First-principles data

DFT (PBEsol) predicts that Pt substituting for Ir in TaIrNiZn (I-4m2) (1 in 8) has a substitutional energy of 0.1 eV.
SevenNet-l3i5 (machine-learned potential) gives a tantalum-for-aluminum substitution (Ta_{Al}) in chalcopyrite silver aluminum telluride (1 out of 8) a substitutional energy of 1.9 eV.
HSE06 hybrid DFT predicts that a gallium-for-tin substitution (Ga_{Sn}) (site 1 of 3) in ordered Sn₀.₁₈₇₅Ge₀.₈₁₂₅ (Cm) (1 out of 6) (remark: doubtful: it includes the strain energy of another functional's geometry) has a substitutional energy of -0.1 eV.
PET-MAD-S 1.6 (machine-learned potential) gives a germanium-for-aluminum substitution (Ge_{Al}) in CaAu₈Al₄ (C2/m) (1 out of 8) a substitutional energy of 1.4 eV.
r2SCAN meta-GGA predicts that an antimony-for-rhodium substitution (Sb_{Rh}) in NbRh (P4/mmm) (1 out of 16) (remark: doubtful) has a substitutional energy of 0.1 eV.
HSE06 hybrid DFT predicts that a lead-for-silver substitution (Pb_{Ag}) in Ag₂HgSnS₂Te₂ (Fmm2) (1 out of 8) (remark: doubtful: it includes the strain energy of another functional's geometry) has a substitutional energy of 0.7 eV.
WC gives Au substituting for Ni in 2H-BaNiO3 (P63/mmc) (1 in 6) (remark: doubtful: it includes the strain energy of another functional's geometry) a substitutional energy of 4.4 eV.
optB88-vdW predicts that a potassium-for-barium substitution (K_{Ba}) in Ba₂SrTi₃O₉ (Cm) (1 out of 4) (remark: doubtful: it includes the strain energy of another functional's geometry) has a substitutional energy of 4.3 eV.
WC predicts that a scandium-for-calcium substitution (Sc_{Ca}) in CaAgZn₄ (F4̄3m) (1 out of 4) (remark: doubtful: it includes the strain energy of another functional's geometry) has a substitutional energy of -0.1 eV.
HSE06 hybrid DFT gives an indium-for-germanium substitution (In_{Ge}) in Li₂ZnGeS₄ (Pc) (1 out of 4) (remark: doubtful: it includes the strain energy of another functional's geometry) a substitutional energy of 1.6 eV.
HSE06 hybrid DFT predicts that a bromine-for-tellurium substitution (Br_{Te}) (next to 3 Hf) in a sheet of Hf₂TiSe₂Te₄ (1 out of 12) (remark: doubtful: it includes the strain energy of another functional's geometry) has a substitutional energy of -0.6 eV.
r²SCAN+D3(BJ)-ATM+SOC gives a silicon-for-gallium substitution (Si_{Ga}) (site 2 of 3) in ordered Ga₀.₈₇₅Al₀.₁₂₅As (Fmm2) (1 out of 14) (remark: doubtful: it includes the strain energy of another functional's geometry) a substitutional energy of 1.6 eV.